{"formula": "ZnMoO3", "sg": "R3c, rhombohedral", "xc": "optB86b-vdW+U", "N(E) within ~0.2 eV of EF [states/eV per atom]": 0.515}
{"formula": "Ni2Cu", "sg": "P-3m1, trigonal", "case": "ε_biax = -1.5% in the (0001) plane", "xc": "PBEsol+SOC", "N(E) within ~0.2 eV of EF [states/eV per atom]": 1.301, "maximum spin magnetic moment on a single atom [μ_B]": 0.441, "magnitude of the largest atomic orbital magnetic moment [μ_B]": 0.036}
{"formula": "LaNiO2", "sg": "P4/mmm", "case": "at 15 GPa", "xc": "WC", "N(E) within ~0.2 eV of EF [states/eV per atom]": 0.313, "Fermi-surface average of vF [10⁵ m/s]": 4.923, "maximum spin magnetic moment on a single atom [μ_B]": 0.053}
{"formula": "Sc3Ga", "sg": "Pm-3m, cubic", "xc": "r²SCAN", "N(E) within ~0.2 eV of EF [states/eV per atom]": 1.663, "Fermi-surface average of vF [10⁵ m/s]": 2.023, "Hill-averaged shear modulus GH [GPa]": 36.35, "E_VRH [GPa]": 92.07, "c11 [GPa]": 102.2, "c12 [GPa]": 47.49}
{"formula": "TaSe2", "sg": "Fmm2", "case": "-1% biaxial strain in the (010) plane", "xc": "r²SCAN-L", "N(E) within ~0.2 eV of EF [states/eV per atom]": 0.802, "Fermi-surface average of vF [10⁵ m/s]": 2.589}
{"formula": "Hf3V2C4N", "sg": "R3m, rhombohedral", "xc": "r²SCAN", "N(E) within ~0.2 eV of EF [states/eV per atom]": 0.287}
{"formula": "Pd5In", "sg": "C2/m, monoclinic", "xc": "PBEsol", "N(E) within ~0.2 eV of EF [states/eV per atom]": 0.879}
{"formula": "Hf2NbC2N", "sg": "Imm2, orthorhombic", "xc": "LDA (VWN)", "N(E) within ~0.2 eV of EF [states/eV per atom]": 0.290}
{"formula": "CaRuC", "sg": "P4/nmm, tetragonal", "case": "P = 4.5 GPa", "xc": "v2-sregTM", "N(E) within ~0.2 eV of EF [states/eV per atom]": 0.503}
{"formula": "corundum-type V2O3", "xc": "TM", "N(E) within ~0.2 eV of EF [states/eV per atom]": 0.587, "spin polarization around the Fermi energy [%]": 94.02, "maximum spin magnetic moment on a single atom [μ_B]": 1.859, "measured": "ordered moment = 1.2 μB (for V)"}
{"formula": "Mg2Y3Al", "sg": "P-3m1", "case": "on the lattice of Mg2Y3In", "xc": "MGGAC", "N(E) within ~0.2 eV of EF [states/eV per atom]": 0.703}
{"formula": "Cd2BiCl", "sg": "R3m, rhombohedral", "xc": "PBEsol", "N(E) within ~0.2 eV of EF [states/eV per atom]": 0.209, "Fermi-surface average of vF [10⁵ m/s]": 4.273}
{"formula": "Ti2Zr2O", "sg": "P4/mmm, tetragonal", "case": "ε_biax = -1.6% in the (110) plane", "xc": "PBEsol", "N(E) within ~0.2 eV of EF [states/eV per atom]": 1.127, "energy relative to the unstrained structure [meV atom⁻¹]": 6.073, "direction-averaged in-plane stress σip (positive for tension) [GPa]": -3.674}
{"formula": "Rh2CoNiAl4", "sg": "P4mm, tetragonal", "xc": "HSE12", "N(E) within ~0.2 eV of EF [states/eV per atom]": 0.145, "spin polarization around the Fermi energy [%]": -9.61, "maximum spin magnetic moment on a single atom [μ_B]": 1.489}
{"formula": "Zr7AlN2", "sg": "Fm-3m, cubic", "xc": "PBEsol", "N(E) within ~0.2 eV of EF [states/eV per atom]": 0.864, "Hill-averaged shear modulus GH [GPa]": 65.84, "E_VRH [GPa]": 172.1, "c11 [GPa]": 242.3, "c12 [GPa]": 101.7, "c44 [GPa]": 63.00}
{"formula": "ZrCu2Sn", "sg": "P63/mmc", "xc": "LAK", "N(E) within ~0.2 eV of EF [states/eV per atom]": 0.207}
{"formula": "Co5Ga4Al", "sg": "P4/mmm", "case": "+1.5% uniaxial strain along [110]", "xc": "HSE12s+SOC", "remark": "doubtful: the cells may be in different spin or electronic states, so their differences needn't come from the stated change", "N(E) within ~0.2 eV of EF [states/eV per atom]": 0.229}
{"formula": "PdPt2AgO6", "sg": "Cmmm, orthorhombic", "case": "ε_biax = +2.4% in the (001) plane", "xc": "SCAN", "N(E) within ~0.2 eV of EF [states/eV per atom]": 0.392}
{"formula": "UFe2Ge2", "sg": "I4/mmm, tetragonal", "case": "uniaxial strain ε = +2% along [001]", "xc": "PBEsol+SOC", "N(E) within ~0.2 eV of EF [states/eV per atom]": 1.244, "maximum spin magnetic moment on a single atom [μ_B]": 1.241, "magnitude of the largest atomic orbital magnetic moment [μ_B]": 1.738}
{"formula": "MgCu2ZnO4", "sg": "Pmm2", "xc": "rev-vdW-DF2", "N(E) within ~0.2 eV of EF [states/eV per atom]": 0.352}
{"formula": "PdNiSn2", "sg": "P4mm, tetragonal", "case": "ε_biax = +1.5% in the (001) plane", "xc": "LAK", "N(E) within ~0.2 eV of EF [states/eV per atom]": 0.356, "Fermi-surface average of vF [10⁵ m/s]": 6.410}
{"formula": "ordered RhIn0.25Al0.75", "sg": "P4/mmm, tetragonal", "case": "ε_biax = -3% in the (001) plane", "xc": "PBEsol", "N(E) within ~0.2 eV of EF [states/eV per atom]": 0.278, "energy relative to the unstrained structure [meV atom⁻¹]": 14.77, "direction-averaged in-plane stress σip (positive for tension) [GPa]": -6.026}
{"formula": "Nb3V3Fe2", "sg": "C2/m, monoclinic", "xc": "PBEsol", "N(E) within ~0.2 eV of EF [states/eV per atom]": 0.742, "energy measured from that of the Fmmm ordering with an unlike-pair fraction of 75% [meV atom⁻¹]": -16.56}
{"formula": "SrPdNiBiSb", "sg": "P4/nmm, tetragonal", "xc": "SCAN", "N(E) within ~0.2 eV of EF [states/eV per atom]": 0.512}